Computed values

L10 AuCu (No. 123), (110) surface, 8.0 Å thick film; r2SCAN; density of states within about 0.2 eV of the Fermi energy: 0.271 states/eV per atom
orthorhombic Hf1 N3 Ti1 V1 (No. 44), (010) surface, 4.4 Å thick film; PBE; density of states within about 0.2 eV of the Fermi energy: 0.469 states/eV per atom; DOS spin polarization near E_F: -11.21 %
LaNi2Si2 (I4/mmm), (100) surface, 6.1 Å film; PBEsol (remark: doubtful); density of states within about 0.2 eV of the Fermi energy: 0.636 states/eV per atom
CsCl-type NiAl, (110) surface, 14.2 Å thick film; PBE; density of states within about 0.2 eV of the Fermi energy: 0.504 states/eV per atom
LuBi, (001) film, about 12 Å thick; PBEsol; density of states within about 0.2 eV of the Fermi energy: 0.152 states/eV per atom
monoclinic Nb1 S4 Se2 W2 (No. 8), atomically thin sheet, 1 ML; r2SCAN+rVV10+SOC; density of states within about 0.2 eV of the Fermi energy: 0.318 states/eV per atom
monoclinic Al2 C1 Hf6 N1 (No. 12), (110) surface, 9.5 Å thick film; PBEsol; density of states within about 0.2 eV of the Fermi energy: 0.860 states/eV per atom
rhombohedral P1 Te2 Ti2 (No. 166), atomically thin sheet, 1 ML; rev-vdW-DF2; density of states within about 0.2 eV of the Fermi energy: 0.478 states/eV per atom
CuAuSn (I4/mmm), (001) surface, 12.8 Å film; r2SCAN (remark: doubtful); density of states within about 0.2 eV of the Fermi energy: 0.379 states/eV per atom
orthorhombic TiNiSi (No. 62), (100) surface, 6.1 Å thick film; PBEsol; density of states within about 0.2 eV of the Fermi energy: 0.785 states/eV per atom
NbC, (001) film, about 9 Å thick, with Hf for the outermost Nb; PBE; density of states within about 0.2 eV of the Fermi energy: 0.269 states/eV per atom
tetragonal Al2 Ni1 Ru1 (No. 123); PBEsol; density of states within about 0.2 eV of the Fermi energy: 0.356 states/eV per atom; mean Fermi velocity ⟨v_F⟩: 5.280 10⁵ m/s
D019 Mg3Sn; PBE; density of states within about 0.2 eV of the Fermi energy: 0.456 states/eV per atom
orthorhombic Mo1 O4 W1 (No. 65), (010) surface, 10.5 Å thick film; PBEsol; density of states within about 0.2 eV of the Fermi energy: 0.370 states/eV per atom
hexagonal Bi1 In2 (No. 187), (11-20) surface, 5.4 Å thick film; PBE; density of states within about 0.2 eV of the Fermi energy: 0.448 states/eV per atom
tetragonal Cu1 W1 (No. 129), (100) surface, 4.8 Å thick film; PBEsol; density of states within about 0.2 eV of the Fermi energy: 0.774 states/eV per atom